Calculated properties

| formula | symmetry | system | theory | remark | result |
|---|---|---|---|---|---|
| monoclinic ordered In0.5Al0.5Se | Cc | - | HISS | - | calculated band gap 1.27 eV |
| orthorhombic zirconium titanium vanadium nitride (Zr2Ti4VN7) | Imm2 | - | DFT-PBEsol | - | formation energy -1.75 eV per atom |
| orthorhombic Cu3NbS2Te2 | Cmm2 | P at the S position (P_S), 1-in-8 replacement | DFT-HSE06 | - | calculated widest gap near the Fermi level 1.594 eV; calculated gap between filled and empty levels 0.000 eV |
| Ta8NbV5 | Pm | - | DFT-r2SCAN | doubtful: it includes the strain energy of another functional's geometry | energy of mixing from Ta4Nb3 and Ta4V3 in the R-3m structure 5.517 meV/atom |